Simulation summary

An O atom (bonded to 3 In and 1 Ga; 3.28 Å from the defect) at an O vacancy with one H 2.6 Å away (charge -1; as H on metal; the missing O was bonded to 2 In and 1 Ga; the metals nearest to the vacant site are In at 1.4 Å, In at 1.9 Å, Ga at 2.2 Å, In at 3.4 Å and In at 3.4 Å) in amorphous indium-gallium oxide (2:1 In:Ga) was studied in HSE06 on r2SCAN geometries (remark: such values missed their lab check; a learned potential made the glass; metals trap two of the electrons, and in HSE06 such forms are almost never as stable as charge +1), where its electric quadrupole coupling constant C_Q of the O-17 nucleus equals 2.63 MHz.